Q: What does HSE give for As5Ga8Sb3 (I-4m2, tetragonal) (remark: doubtful: it includes the strain energy of another functional's geometry)?
A: The ΔH_mix relative to GaAs (F-43m) and GaSb (F-43m) is 36.68 meV per atom.